## InGaSeTe, 2D slab
revPBE results
remark: doubtful
ionisation energy: 5.31 eV